a-InGaZnO4 at a low density of 4.75 g/cm³, Zn atom (bonded to 4 O at 1.90 to 2.03 Å), undefected host, quenched structure no. 3; r2SCAN with semicore states (remark: such values missed their lab check; a learned potential made the glass); C_Q (e²qQ/h) of ⁶⁷Zn -25.8 MHz